Calculated properties

crystal & system & theory & remark & result \\
\hline
S_Si at the (211) twin boundary in C11b MoSi$_2$ & replacing the most tightly squeezed silicon atom, one solute atom for every 0.85 nm² & r2SCAN & not checked against measurements & segregation energy from substitutional solution in the MoSi$_2$ bulk (negative when the solute is bound) -0.76 eV \\
Al occupying Mo sites at the coincidence-lattice interface of tetragonal MoSi$_2$(110) against Ti-terminated TiN(111) & interfacial solute density of one atom per 0.71 nm², 4:9 surface cells in coincidence at 0.1°, TiN side strained by 0.9% and 0.6% & r2SCAN & not checked against measurements; an idealized interface, with no sites tried inside the TiN & minimum segregation energy over all sites, relative to a substitutional site in bulk MoSi$_2$ (negative if bound) -2.45 eV \\